monoclinic Hf2SiN4 (Pm, #6) by DFT (PBEsol) (remark: doubtful) → directionally averaged hole effective mass (harmonic mean) 1.915 m₀
orthorhombic calcium carbonate (Pnma, #62), (001) biaxial strain, ε = +2.4% by PBE+D3 (remark: doubtful) → directionally averaged hole effective mass (harmonic mean) 2.671 m₀
Ga5P2As2Sb (I-4m2) by r2SCAN+rVV10 → directionally averaged hole effective mass (harmonic mean) 0.150 m₀
tetragonal CsLiPb2Cl6 (P4/mmm, #123), at 3 GPa by DFT (PBE) → directionally averaged hole effective mass (harmonic mean) 0.279 m₀